compound, space group, case, method, remark, result
InGa4P5 (010) surface, Cm, t_film = 3.9 Å, PBEsol, -, γ_surf 0.7 J m-2
Al3NO3, R-3m, "germanium-for-nitrogen substitution, 1 of 4 replaced", LDA, doubtful: it includes the strain energy of another functional's geometry, energy of substitution 9.8 eV
Al4GeO8, C2/m, -, r2SCAN, -, unit cell dimension a 11.72 Å; length of lattice vector b 2.913 Å; c lattice constant 9.144 Å
BaSrHf2O6, Fm-3m, -, PBE, -, volume 14 Å3/atom
PtCu5, C2/m, -, MACE-MPA-0 (machine-learned potential), without LO-TO splitting, highest optical phonon frequency at Γ 230 cm⁻¹
GeSiO4, P2_1/c, -, HSE06, -, calculated widest band gap in the vicinity of the Fermi level 4.606 eV; calculated ε(lowest unoccupied) − ε(highest occupied) 4.606 eV
LaCo2B2, I4/mmm, -, PBEsol, -, volume 13 Å3/atom
Sb3AsO6, P2_1, -, PBE+D3(BJ), -, formation energy from the elements -1.3 eV/atom
ReTe2, Pa-3, -, optB88-vdW, -, calculated band gap 0.0 eV
TaZrCN, P4/mmm, "selenium-for-nitrogen substitution, 1 of 8 replaced", PBEsol, -, unit cell dimension a 3.218 Å; c lattice constant 4.581 Å; mean distance between the dopant and its 6 nearest neighbours 2.492 Å; ΔV_atom/V_atom 4.176 %
zinc-blende beryllium selenide, -, -, PBEsol, -, ω_max(Γ) of the simulation cell 612.4 cm⁻¹
Ga4AlPAs4, Cm, "neutral Al-on-Ga antisite (site 2 of 4), 30-atom cell, from the pure elements", PBEsol, -, formation energy E_f -0.3 eV
Na5Cl4Br, C2/m, "potassium-for-sodium substitution (site 3 of 3), 1 of 15 replaced", LDA, doubtful: it includes the strain energy of another functional's geometry, energy of substitution -0.1 eV
PbSnTe2, P4/mmm, "(110) surface, 19.4 Å film", HSE06@PBE, -, calculated minimum direct band gap 0.979 eV
InAlO3 (11-20) surface, R3c, t_film = 10.4 Å, MACE-MPA-0+D3(BJ) (machine-learned potential), -, γ_surf 1.6 J m-2
TiNiSi4 (11-20) surface, R-3m, t_film = 7.3 Å, PBE, -, E_vac − E_F 4.5 eV